VCu<sub>3</sub> in Fm-3m / r2SCAN / bulk elastic modulus: 180 GPa
NbWMoS<sub>6</sub> in P3m1, [11-20] axis strained uniaxially by +1.5% / r2SCAN+D3(BJ) / electronic density of states near the Fermi level (within about 0.2 eV): 0.294 states/eV per atom / energy difference ΔE with respect to the unstrained lattice: 2.498 meV atom⁻¹ / uniaxial stress (tension positive): 2.857 GPa
YRh<sub>2</sub>GaSi in P4/nmm / MVS / electronic density of states near the Fermi level (within about 0.2 eV): 0.598 states/eV per atom
SnPb<sub>5</sub>SeTe<sub>5</sub> in Pm / HSE06 / calculated smallest direct gap: 0.725 eV
NiNbGe2 in P4/nmm, no spin / PBEsol / length of lattice vector a: 3.654 Å / lattice parameter c: 8.725 Å / ρ: 8.465 g/cc / ⟨d<sub>NN</sub>⟩: 2.507 Å
SiSb<sub>4</sub>Se<sub>7</sub> in P-3m1 / LDA (remark: doubtful: it includes the strain energy of another functional's geometry) / formation energy per atom: -0.19 eV/atom
selenium(IV) oxide in Pmc2<sub>1</sub> / HSE06+D3 / onset of the high-absorption region (α ≥ 10/μm): 5.686 eV / reflectance at 589 nm: 9.831 % / 589 nm refractive index: 1.913 / extinction coefficient k at 589 nm: 0.000 / 193 nm refractive index: 2.406 / extinction coefficient k at 193 nm: 0.896 [observed: SeO2 (P42/mbc): refractive index = 1.76 (at 589 nm)]
Pb<sub>2</sub>CdSnTe<sub>4</sub> in Cmmm / PBEsol / formation energy per atom: -0.29 eV/atom
Cs2NpCl6 in Fm-3m / r2SCAN (remark: doubtful) / hole effective mass (harmonic mean over directions): 5.590 mₑ
MoTaS<sub>2</sub>Te<sub>2</sub> in P-6m2 / rSCAN / electronic density of states near the Fermi level (within about 0.2 eV): 0.668 states/eV per atom
ZrTi<sub>2</sub>W in P4/mmm / r2SCAN / reflectance at 589 nm: 54.77 % / extinction coefficient k at 589 nm: 3.256 / 193 nm refractive index: 0.841 / extinction coefficient k at 193 nm: 2.292
potassium hexachlorocadmate in R-3c, +3% (0001) biaxial strain, out-of-plane dimension fixed / PBEsol / energy difference ΔE with respect to the unstrained lattice: 5.173 meV atom⁻¹ / average in-plane stress (σ<sub>xx</sub> + σ<sub>yy</sub>)/2 (tensile > 0): 1.058 GPa
MgHgCdS<sub>3</sub> in P3m1 / PET-MAD-S 1.6+D3(BJ) (machine-learned potential) / bulk elastic modulus: 59 GPa
ordered Si<sub>0.5</sub>Ge<sub>0.5</sub> in I-4m2 / AM05 / formation energy per atom: 0.22 eV/atom
Ti<sub>2</sub>VSnSe<sub>8</sub> in P3m1, using the W<sub>2</sub>VSnSe<sub>8</sub> cell parameters / r2SCAN+rVV10 / electronic density of states near the Fermi level (within about 0.4 eV): 0.346 states/eV per atom / spin polarisation in the vicinity of the Fermi level: 39.65 % / maximum local spin moment: 1.394 μ_B
Ni<sub>2</sub>AuCu<sub>6</sub>Sn<sub>3</sub> in Imm2, pressure: 20 GPa / PET-OMAD-S (machine-learned potential) / mean atomic volume: 12.5 A^3/atom
Ba<sub>3</sub>Sr<sub>2</sub>PbO<sub>6</sub> in C2 / HSE06 / formation energy per atom: -2.39 eV/atom
1T-platinum(IV) sulfide in P-3m1, +3.38% shear deformation between [1-100] and [0001] / HSE06+D3 / ⟨d<sub>NN</sub>⟩: 2.369 Å / shortest S–X distance (X in the first shell): 2.369 Å / longest S–neighbour distance in the first coordination sphere: 2.373 Å
Ni4Cu3 in I4/mmm, +1.5% biaxial strain in the (001) plane, other dimensions held / r2SCAN / electronic density of states near the Fermi level (within about 0.2 eV): 0.915 states/eV per atom / spin polarisation in the vicinity of the Fermi level: -62.64 % / maximum local spin moment: 0.691 μ_B / energy difference ΔE with respect to the unstrained lattice: 5.671 meV atom⁻¹ / average in-plane stress (σ<sub>xx</sub> + σ<sub>yy</sub>)/2 (tensile > 0): 5.483 GPa
LiH<sub>3</sub>N<sub>3</sub>C<sub>3</sub>O<sub>3</sub>Cl in R3m / LDA / formation energy per atom: -1.08 eV/atom
MgHg<sub>2</sub>Zn<sub>3</sub>Se<sub>6</sub> in Cm / mBJ / electron effective mass: 0.18 mₑ
Ni<sub>2</sub>RuTaO<sub>6</sub> in R3 / r2SCAN / magnetic moment: 0.10 Bohr magnetons per atom
PbGeAl2F10 in C2 / DSH / calculated smallest direct gap: 8.354 eV
ullmannite-type IrBiSe, +1.6% [111] uniaxial strain, lateral dimensions fixed / r2SCAN / electron effective mass: 0.37 mₑ